- Cs1 La1 Te2 (P63/mmc), point defect v_Cs^0, 32-atom supercell, elemental reference states: PBEsol+D3(BJ) (remark: doubtful: it includes the strain energy of another functional's geometry) energy of formation 3.90 eV
- Fe2 Ni5 Pt2 (C2/m): MS-B86bl average DOS within approximately ±0.2 eV of the Fermi level 0.803 states/eV per atom, electron spin polarization in an energy window around EF -58.15 %, largest local magnetic moment (spin contribution) 3.005 μB
- Ba1 Fe1 O5 Sr2(010) surface (Immm), film 5.8 angstroms in thickness: DFT-HSE06 conduction band minimum below the vacuum level 4.51 eV
- VSnS4 (C2/m), sheet, 1 layer: DFT (LDA) (remark: doubtful) workfunction 6.22 eV
- Ti6Co5 (Cmmm), neutral H interstitial, 33-atom cell: DFT-r2SCAN average DOS within approximately ±0.4 eV of the Fermi level 0.719 states/eV per atom, electron spin polarization in an energy window around EF 43.90 %
- Ba5Nb4O15 (P-3m1): N12 (remark: doubtful: it includes the strain energy of another functional's geometry) formation energy per atom -2.91 eV per atom
- Ag3 La2 Mg3 Y1 (Amm2): DFT-HSE06 (remark: doubtful: it includes the strain energy of another functional's geometry) formation energy per atom -0.29 eV per atom
- MgAlB4 (P6/mmm), In substituting for Mg, 1 in 4: r²SCAN+D3(BJ) average DOS within approximately ±0.4 eV of the Fermi level 0.083 states/eV per atom
- In3 Sc1 Zr2(100) surface (Cmmm), film 8.8 angstroms in thickness: vdW-DF-cx (remark: doubtful: it includes the strain energy of another functional's geometry) surface energy per unit area 1.42 J/m^2
- As1 P3, point defect Pb_As in a sheet, substituted fraction x = 1/12: HSE12s calculated widest DOS gap near the Fermi level EF 1.108 eV, total spin magnetic moment of the cell 1 μB, largest local magnetic moment (spin contribution) 0.173 μB
- C2 Ga2 Mo3 V1 (P3m1): DFT-r2SCAN cell parameter a 3.017 Å, lattice constant c 13.04 Å
- Ba1 Ca1 In2 Rh4 (P2/m): DFT-PBEsol average DOS within approximately ±0.4 eV of the Fermi level 0.758 states/eV per atom, alloy formation enthalpy from the R-3m parent compounds BaRh2In and CaRh2In 10.34 meV/atom